Simulation summary

crystal, system, theory, remark, "lower bound on log10 of the ratio of uptake rates, Mo(110) to HfO2, at 150 °C", "lower bound on log10 of the ratio of uptake rates, Mo(110) to HfO2, at 250 °C", "lower bound on log10 of the ratio of uptake rates, Mo(110) to HfO2, at 350 °C", "maximum log10 ratio of uptake rates, Mo(110) over HfO2, at 150 °C (upper bound)", "maximum log10 ratio of uptake rates, Mo(110) over HfO2, at 250 °C (upper bound)", "maximum log10 ratio of uptake rates, Mo(110) over HfO2, at 350 °C (upper bound)"
clean (110) surface of molybdenum in comparison with amorphous HfO2 bearing 6.7 OH per square nanometer, "initial uptake of tetrakis(dimethylamido)hafnium after the inhibitor acetylacetone (enol) (100 Pa; a full layer wherever it stays), precursor partial pressure 10 Pa", transition-state theory on r2SCAN+rVV10 (no better than guessing on published processes), "this method missed its lab check on sticking probabilities; first steps on ideal surfaces, not a film's selectivity; one patch of a glass that a learned potential made; the limits are for a further step that takes 1 s or no time; this approach missed its lab check on selectivity; uptake on HfO2 may be too low; uptake on Mo(110) may be too high", -13.5, -10.9, -9.1, -6.7, -2.6, -0.2